| Compound | Space group | System | measured | Functional | Remark | Result |
|---|---|---|---|---|---|---|
| NiAgCu2 | R3m | (11-20) surface, 6.6 Å film | - | DFT (r2SCAN) | - | mean distance to the nearest neighbour 2.455 Å; distance between the film's outermost nuclei 5.814 Å; shortest distance between two atoms 2.327 Å |
| Pt$_2$Cu$_5$(001) slab | C2/c | 13.6 Å thin film | - | DFT-PBEsol | - | work function 4.80 eV |
| BiGaSe$_3$(010) slab | P2$_1$/m | 15.6 Å thin film | - | DFT (r2SCAN) | doubtful: it includes the strain energy of another functional's geometry | surface energy 0.18 J/m2 |
| Ti$_6$In$_2$N(10-10) slab | P-3m1 | 5.1 Å thin film | - | r²SCAN+D3(BJ)-ATM | - | work function 4.16 eV |
| Sr$_2$ScCuO$_6$ | Fm-3m | - | - | DFT-PBEsol | - | volume 11.9 Å³/atom |
| AgGa$_2$AsSe$_2$(100) slab | I-4m2 | 4.0 Å thin film | - | WC | doubtful: it includes the strain energy of another functional's geometry | surface energy 0.45 J/m2 |
| CuBiO$_3$ | - | (001) film, thickness t ≈ 13 Å (ordered-cell indices) | - | DFT-PBEsol | - | ionization energy 5.38 eV |
| Mn$_2$FeSi | I4/mmm | Bi replacing Si, 1/8 substitution | - | DFT-PBEsol | doubtful | substitution energy 4.11 eV |
| CoNi5PdSb | I212121 | - | - | DFT (r2SCAN) | - | mean distance from Pd to its 12 nearest neighbours 2.617 Å |
| Gd2Cl3 | C2/m | neutral Gd interstitial, 30-atom cell | undoped Gd2Cl3 (C2/m): band gap 0.85 eV (from slope of log resistivity vs 1/T, resistivity versus temperature) | CAM-B3LYP | doubtful | calculated widest gap near the Fermi level 2.597 eV; calculated gap between filled and empty levels 2.597 eV |
| Nb$_2$O$_5$ | P-1 | - | Nb2O5 (amorphous): band gap 3.4 eV | SOGGA11 | - | calculated widest gap near the Fermi level 2.653 eV; calculated gap between filled and empty levels 2.653 eV |
| ordered Hf$_{0.375}$Zr$_{0.625}$N | P-1 | neutral N vacancy (site 2 of 4), 32-atom cell, μ$_i$ = μ$_i$(pure element) | - | DFT (r2SCAN) | doubtful | formation energy 3.53 eV |
| Pt2Pd7 | P-31m | - | - | r²SCAN+SOC | - | density of states within about 0.4 eV of the Fermi level 1.580 states/eV per atom |
| TaV$_5$W$_4$ | P4/mmm | - | - | DFT-PBEsol | - | bulk modulus 248 GPa |
| ordered Sc$_2$SiTe$_{0.25}$Se$_{0.75}$ | R-3m | - | - | DFT-PBEsol | - | formation energy -1.15 eV/atom |
| Zr$_5$C$_3$N$_2$ | R-3m | neutral interstitial H atom, 40-atom simulation cell | - | hybrid DFT (HSE06) | - | density of states within about 0.4 eV of the Fermi level 0.195 states/eV per atom |